Task: estimate the PBE result for NiRu4Hf9 (P63/mmc).
Answer: volume per atom 18.9 Å^3/atom

Q: What does RPBE give for Al2GaInO6 (R3) (+2% uniaxial strain along [0001])?
A: The volume per atom is 10.5 Å^3/atom.

Q: What does MACE-MPA-0+D3(BJ) (machine-learned potential) give for HAlO2 (Cmc21)?
A: The energy difference ΔE with respect to the Pnma phase is 5.22 meV/atom.

Q: What does GFN1-xTB (tight binding) give for SnSi5C6 (P3m1)?
A: The minimum optical phonon frequency ω_min at the Γ point (imaginary modes negative) is 80.10 cm-1.

Q: What does HSE06@PBE give for PbCdSi2O7 (C2)?
A: The computed direct band gap is 3.251 eV.

Q: What does PBE give for Mo2WTa2 (Fmmm) (+1.6% uniaxial strain along [001], other dimensions held)?
A: The computed E_gap is 0.00 eV.

Q: What does r2SCAN give for Ti3NbSi4 (Pmmm)?
A: The near-Fermi-level density of states (DOS, window half-width ≈ 0.2 eV) is 0.543 states/eV per atom.

Task: estimate the PBE+D3(BJ) result for SnHfSe4 (P-3m1) (+1.6% biaxial strain in the (0001) plane).
Answer: volume per atom 25.6 Å^3/atom